Calculated properties

r2SCAN+rVV10 predicts that TlCdFCl2 (space group P21/m) (remark: doubtful) has a direction-averaged hole mass m_h (harmonic mean) of 1.718 m_e.
r²SCAN predicts that K4Na2PBi (space group P-6m2) has a direction-averaged hole mass m_h (harmonic mean) of 0.414 m_e.
r²SCAN predicts that CdPb4S5 (space group Immm) has a direction-averaged hole mass m_h (harmonic mean) of 0.320 m_e.
PBEsol predicts that YInN2 (space group P3m1) (remark: doubtful) has a direction-averaged hole mass m_h (harmonic mean) of 2.255 m_e.
r2SCAN+SOC gives Na2TlCl3 (space group Immm) (remark: doubtful) a direction-averaged hole mass m_h (harmonic mean) of 0.778 m_e.
MGGAC gives Rb7LiO4 (space group P-43m) a direction-averaged hole mass m_h (harmonic mean) of 3.637 m_e.
r²SCAN gives Be4Zn4S5Se3 (space group R3m) a direction-averaged hole mass m_h (harmonic mean) of 0.512 m_e.
r²SCAN gives Cs2AgTlCl2F4 (space group I4/mmm) a direction-averaged hole mass m_h (harmonic mean) of 1.016 m_e and a frequency of the highest optical mode at Γ in the computed cell of 363.0 cm^-1.